Mo3N4Zr [Pm-3m] by GGA-PBEsol → magnetization M 0.00 μB/atom
Se2TlY [R-3m] by r2SCAN+rVV10 → G-modulus 27 GPa, E-modulus 67 GPa